Simulation summary

[PBEsol] L11 PtCu in R-3m (remark: doubtful: it includes the strain energy of another functional's geometry): energy relative to the Cmmm structure = -79.16 meV/atom